* aqueous Si-N bond scission in SiF₃-NHSi(OH)₃ (a cluster representing silicon nitride) by HF in the presence of H₃O⁺, 3 further explicit waters, etchant at 1 mol/L, its parts already together, associative path: ωB97M-V/SMD//B3LYP-D4 (remark: this method missed its lab check) electronic energy of INT3 (adduct) relative to the separated reactants -128.9 kJ/mol, electronic energy of the fourth transition state relative to the separated reactants (Si-N breaks and H transfer) -73.0 kJ/mol, electronic energy of the post-reaction complex with respect to the separated reactants -136.5 kJ/mol
* H₃O⁺-assisted cleavage of the Zr–O bond by HF in water for the Zr(OH)₂F-OZr(OH)₃ cluster model of ZrO₂, 3 further explicit waters, etchant at 1 mol/L, its parts already together, a path on which the metal first binds the new group: ωB97M-V/SMD//B3LYP-D4 (remark: this method missed its lab check; includes the metal's uptake of water; the metal may hold too few waters; forms with a further bridge, which can be much lower, were left out) electronic energy of the third intermediate relative to the separated reactants (with the bond whole and a new group other than water on the metal) -219.7 kJ/mol, electronic energy of TS4 (Zr–O bond cleavage) relative to the separated reactants -206.1 kJ/mol, electronic energy of the post-reaction complex with respect to the separated reactants -230.8 kJ/mol
* reaction SiF₃-OSiH₃ + HF + H₃PO₄ (aq, Si-O cleavage, SiO₂ cluster model), 3 further explicit waters, etchant at 1 mol/L, its parts already together, associative path: ωB97M-V/SMD//B3LYP-D4 (remark: this method missed its lab check) electronic energy of INT3 (adduct) relative to the separated reactants -75.1 kJ/mol, electronic energy of the fourth transition state relative to the separated reactants (Si-O breaks and H transfer) -39.6 kJ/mol, electronic energy of the post-reaction complex with respect to the separated reactants -48.7 kJ/mol
* aqueous cleavage of the Si-O bond of Si(OH)2(O⁻)-OSiH3 (a cluster model of SiO2 in an alkali) by water (helped by H3PO4), 3 further explicit waters, etchant at 1 mol/L, associative path: ωB97M-V/SMD//B3LYP-D4 (remark: this method missed its lab check) electronic energy of INT3 (adduct) relative to the separated reactants -72.1 kJ/mol, electronic energy of TS4 (Si–O bond cleavage) relative to the separated reactants -69.1 kJ/mol, electronic energy of the post-reaction complex with respect to the separated reactants -106.2 kJ/mol
* Si–N bond-breaking reaction between HF and Si(NH₂)₃-NHSiF₃ (silicon nitride in the cluster approximation) under aqueous conditions, 3 further explicit waters, etchant at 1 mol/L, associative path: ωB97M-V/SMD//B3LYP-D4 (remark: this method missed its lab check) electronic energy of INT3 (adduct) relative to the separated reactants -142.1 kJ/mol, electronic energy of TS4 (Si–N bond cleavage) relative to the separated reactants -58.9 kJ/mol, electronic energy of the post-reaction complex with respect to the separated reactants -135.9 kJ/mol
* the aqueous cleavage of the Sn-O bond of Sn(CH3)(OH)2-OSn(OH)2CH3 (a cluster model of a tin-oxo resist) by HF2⁻ with NH4⁺, 3 further explicit waters, etchant at 1 mol/L, its parts already together, a path on which the metal first binds the new group: ωB97M-V/SMD//B3LYP-D4 (remark: this method missed its lab check; includes the metal's uptake of water; the metal may hold too few waters; forms with a further bridge, which can be much lower, were left out) electronic energy of the third intermediate relative to the separated reactants (with the bond whole and a new group other than water on the metal) -122.7 kJ/mol, electronic energy of TS4 (Sn–O bond cleavage) relative to the separated reactants -100.6 kJ/mol, electronic energy of the post-reaction complex with respect to the separated reactants -113.3 kJ/mol
* scission of the Si-N bond of Si(NH₂)(OH)₂-N(SiH₃)₂ (a Si3N4 model cluster) by OH⁻ in aqueous solution, 3 further explicit waters, etchant at 1 mol/L, associative path: ωB97M-V/SMD//B3LYP-D4 (remark: this method missed its lab check) electronic energy of INT3 (adduct) relative to the separated reactants -81.2 kJ/mol, electronic energy of TS4 (Si–N bond cleavage) relative to the separated reactants -40.4 kJ/mol, electronic energy of the post-reaction complex with respect to the separated reactants -103.7 kJ/mol
* cleavage of the Si–O bond by aqueous F⁻ in the Si(OSiH₃)₂F-OSiH₃ cluster model of SiO₂, 3 further explicit waters, etchant at 1 mol/L, associative path: ωB97M-V/SMD//B3LYP-D4 (remark: this method missed its lab check) electronic energy of INT3 (adduct) relative to the separated reactants -37.5 kJ/mol, electronic energy of TS4 (Si–O bond cleavage) relative to the separated reactants -35.1 kJ/mol, electronic energy of the post-reaction complex with respect to the separated reactants -72.8 kJ/mol
* scission of the Si-N bond of Si(NH₂)₂(OH)-NHSiH₃ (a Si3N4 model cluster) by H₂F₃⁻ in aqueous solution, 3 further explicit waters, etchant at 1 mol/L, associative path: ωB97M-V/SMD//B3LYP-D4 (remark: this method missed its lab check) electronic energy of INT3 (adduct) relative to the separated reactants -178.0 kJ/mol, ΔE_elec of hydrogen-transfer TS4 relative to infinitely separated reactants -130.4 kJ/mol, electronic energy change from the separate reactants to the fourth intermediate (adduct) -139.9 kJ/mol, electronic energy of the fifth transition state relative to the separated reactants (H transfer) -124.1 kJ/mol, relative electronic energy of adduct IM5 (separated reactants as zero) -145.5 kJ/mol, electronic energy of the sixth transition state relative to the separated reactants (Si-N breaks) -129.8 kJ/mol
* acid attack by aqueous H₃O⁺ that hydrolyzes the Si-O bond of the Si oxynitride model cluster Si(NHSiH₃)₂(OH)-OSiH₃, 3 further explicit waters, etchant at 1 mol/L, associative path: ωB97M-V/SMD//B3LYP-D4 (remark: this method missed its lab check) electronic energy of INT3 (adduct) relative to the separated reactants -66.7 kJ/mol, electronic energy of the fourth transition state relative to the separated reactants (2 H transfers) -37.2 kJ/mol, electronic energy change from the separate reactants to the fourth intermediate (adduct) -51.6 kJ/mol, ΔE_elec(separated reactants → TS5, Si–O bond breaking) -38.1 kJ/mol, electronic energy of the post-reaction complex with respect to the separated reactants -70.7 kJ/mol
* Si–N bond-breaking reaction between NH₃ and Si(NHSiH₃)₂F-NHSiH₃ (silicon nitride in the cluster approximation) under aqueous conditions, 3 further explicit waters, etchant at 1 mol/L, associative path: ωB97M-V/SMD//B3LYP-D4 (remark: this method missed its lab check) electronic energy of INT3 (adduct) relative to the separated reactants -30.9 kJ/mol, electronic energy of TS4 (Si–N bond cleavage) relative to the separated reactants -16.4 kJ/mol, electronic energy of the post-reaction complex with respect to the separated reactants -75.0 kJ/mol
* F⁻-assisted hydrolysis of the Si–N bond in the silicon nitride cluster model Si(NH₂)₂(OH)-NHSiH₃ in aqueous solution, 3 further explicit waters, etchant at 1 mol/L, associative path: ωB97M-V/SMD//B3LYP-D4 (remark: this method missed its lab check) electronic energy of INT3 (adduct) relative to the separated reactants -29.8 kJ/mol, ΔE_elec of hydrogen-transfer TS4 relative to infinitely separated reactants -24.0 kJ/mol, electronic energy change from the separate reactants to the fourth intermediate (adduct) -45.5 kJ/mol, ΔE_elec(separated reactants → TS5, Si–N bond breaking) -37.4 kJ/mol, electronic energy of the post-reaction complex with respect to the separated reactants -76.9 kJ/mol
* Si-Sn bond breaking by HF₂⁻(aq) in SiGeSn modeled as a SiH₂(OH)-SnH₃ cluster, 3 further explicit waters, etchant at 1 mol/L, direct path with no adduct: ωB97M-V/SMD//B3LYP-D4 (remark: this method missed its lab check) electronic energy of the third intermediate relative to the separated reactants (with the bond broken and a new group on the center) -83.9 kJ/mol, electronic energy of the fourth transition state relative to the separated reactants (2 H transfers) -46.0 kJ/mol, electronic energy of the post-reaction complex with respect to the separated reactants -149.4 kJ/mol
* the aqueous cleavage of the Si-O bond of Si(OH)2F-OSi(OH)3 (a cluster model of SiO2) by NH3, 3 further explicit waters, etchant at 1 mol/L, associative path: ωB97M-V/SMD//B3LYP-D4 (remark: this method missed its lab check) electronic energy of INT3 (adduct) relative to the separated reactants -17.7 kJ/mol, electronic energy of TS4 (Si–O bond cleavage) relative to the separated reactants -11.6 kJ/mol, electronic energy of the post-reaction complex with respect to the separated reactants -67.5 kJ/mol
* the aqueous cleavage of the Si-N bond of Si(NHSiH3)(NH2)2-NH2 (a cluster model of silicon nitride) by H3PO4, 3 further explicit waters, etchant at 1 mol/L, associative path: ωB97M-V/SMD//B3LYP-D4 (remark: this method missed its lab check) electronic energy of INT3 (adduct) relative to the separated reactants -144.2 kJ/mol, electronic energy of the fourth transition state relative to the separated reactants (Si-O forms) -116.6 kJ/mol, electronic energy change from the separate reactants to the fourth intermediate (adduct) -203.3 kJ/mol, ΔE_elec(separated reactants → TS5, Si–N bond breaking) -149.6 kJ/mol, electronic energy of the post-reaction complex with respect to the separated reactants -196.3 kJ/mol
* aqueous reaction of water with Si(NHSiH₃)₂(NH₂)-NH₂ (a model cluster for silicon nitride) that breaks the Si–N bond with the help of H₂PO₄⁻, 3 further explicit waters, etchant at 1 mol/L, associative path: ωB97M-V/SMD//B3LYP-D4 (remark: this method missed its lab check) electronic energy of INT3 (adduct) relative to the separated reactants -82.3 kJ/mol, ΔE_elec of hydrogen-transfer TS4 relative to infinitely separated reactants -81.8 kJ/mol, electronic energy change from the separate reactants to the fourth intermediate (adduct) -102.1 kJ/mol, ΔE_elec(separated reactants → TS5, Si–O bond breaking) -50.8 kJ/mol, relative electronic energy of adduct IM5 (separated reactants as zero) -97.3 kJ/mol, electronic energy of the sixth transition state relative to the separated reactants (Si-N breaks) -65.2 kJ/mol
* the aqueous cleavage of the Si-N bond of Si(NH2)F2-NH2 (a cluster model of silicon nitride) by F⁻, 3 further explicit waters, etchant at 1 mol/L, associative path: ωB97M-V/SMD//B3LYP-D4 (remark: this method missed its lab check) electronic energy of INT3 (adduct) relative to the separated reactants -99.5 kJ/mol, electronic energy of the fourth transition state relative to the separated reactants (Si-F forms) -49.1 kJ/mol, electronic energy change from the separate reactants to the fourth intermediate (adduct) -103.1 kJ/mol, electronic energy of the fifth transition state relative to the separated reactants (H transfer) -86.9 kJ/mol, relative electronic energy of adduct IM5 (separated reactants as zero) -109.0 kJ/mol, electronic energy of the sixth transition state relative to the separated reactants (H transfer) -79.2 kJ/mol
* the aqueous cleavage of the Y-O bond of YCl2(H2O)-OY(OH)2(H2O) (a cluster model of Y2O3) by H2O2 (keeping its O-O bond), 3 further explicit waters, etchant at 1 mol/L, a path on which the metal first binds the new group: ωB97M-V/SMD//B3LYP-D4 (remark: this method missed its lab check; includes the metal's uptake of water; the metal may hold too few waters; forms with a further bridge, which can be much lower, were left out) electronic energy of the third intermediate relative to the separated reactants (with the bond whole and a new group other than water on the metal) -151.2 kJ/mol, electronic energy of TS4 (Y–O bond cleavage) relative to the separated reactants -132.9 kJ/mol, electronic energy of the post-reaction complex with respect to the separated reactants -150.9 kJ/mol
* the aqueous cleavage of the Si-N bond of Si(NH2)3-NHSiH3 (a cluster model of silicon nitride) by HF, 3 further explicit waters, etchant at 1 mol/L, associative path: ωB97M-V/SMD//B3LYP-D4 (remark: this method missed its lab check) electronic energy of INT3 (adduct) relative to the separated reactants -79.4 kJ/mol, electronic energy of TS4 (Si–N bond cleavage) relative to the separated reactants -69.7 kJ/mol, electronic energy of the post-reaction complex with respect to the separated reactants -143.1 kJ/mol
* Si nitride Si-N bond cleavage by F⁻ (Si(NH₂)₃-NHSi(OH)₃ cluster, water as solvent), 3 further explicit waters, etchant at 1 mol/L, associative path: ωB97M-V/SMD//B3LYP-D4 (remark: this method missed its lab check) electronic energy of INT3 (adduct) relative to the separated reactants -60.9 kJ/mol, ΔE_elec of hydrogen-transfer TS4 relative to infinitely separated reactants -39.7 kJ/mol, electronic energy change from the separate reactants to the fourth intermediate (adduct) -57.1 kJ/mol, ΔE_elec(separated reactants → TS5, Si–N bond breaking) -43.3 kJ/mol, electronic energy of the post-reaction complex with respect to the separated reactants -110.4 kJ/mol
* aqueous cleavage of the Si-N bond of Si(NH2)2(OH)-NHSiH3 (a cluster model of silicon nitride) by NH2OH (by its O), 3 further explicit waters, etchant at 1 mol/L, associative path: ωB97M-V/SMD//B3LYP-D4 (remark: this method missed its lab check) electronic energy of INT3 (adduct) relative to the separated reactants -40.2 kJ/mol, electronic energy of TS4 (Si–N bond cleavage) relative to the separated reactants -27.8 kJ/mol, electronic energy of the post-reaction complex with respect to the separated reactants -95.8 kJ/mol
* aqueous cleavage of the Si-O bond of Si-OH at a corner of the cage Si4O6, whose other corners bear H (a cluster model of SiO2) by HF, 3 further explicit waters, etchant at 1 mol/L, associative path: ωB97M-V/SMD//B3LYP-D4 (remark: this method missed its lab check) electronic energy of INT3 (adduct) relative to the separated reactants -57.5 kJ/mol, electronic energy of the fourth transition state relative to the separated reactants (Si-O breaks and H transfer) -24.6 kJ/mol
* the aqueous cleavage of the Si-O bond of SiF3-OSi(OH)2F (a cluster model of SiO2) by HF, 3 further explicit waters, etchant at 1 mol/L, associative path: ωB97M-V/SMD//B3LYP-D4 (remark: this method missed its lab check) electronic energy of INT3 (adduct) relative to the separated reactants -76.7 kJ/mol, electronic energy of TS4 (Si–O bond cleavage) relative to the separated reactants -58.7 kJ/mol, electronic energy of the post-reaction complex with respect to the separated reactants -68.6 kJ/mol
* aqueous cleavage of the Si-O bond of SiF3-OH by OH⁻, 3 further explicit waters, etchant at 1 mol/L, associative path: ωB97M-V/SMD//B3LYP-D4 (remark: this method missed its lab check) electronic energy of INT3 (adduct) relative to the separated reactants -126.5 kJ/mol, electronic energy of TS4 (Si–O bond cleavage) relative to the separated reactants -121.4 kJ/mol, electronic energy of the post-reaction complex with respect to the separated reactants -154.2 kJ/mol